We ran GGA-PBEsol on B5P3AsSb (R3m) (+1.8% shear strain between [1-100] and [0001]) (remark: without LO-TO splitting) and found that its highest-frequency Γ mode without LO–TO splitting is 803 cm⁻¹. When AgBrCl (P21/m) (uniaxial strain ∥ [010]: +1%) is calculated with rVV10 (remark: without LO-TO splitting), the highest-frequency Γ mode without LO–TO splitting is 222 cm⁻¹.